orthorhombic Al$_{2}$Ga$_{2}$MgZnO$_{8}$ in Imm2, no. 44
functional: PBE
remark: doubtful: it includes the strain energy of another functional's geometry
E$_{mix}$ (ref. AlGaZnO$_{4}$ and AlGaMgO$_{4}$, both Imma): -1.686 meV per atom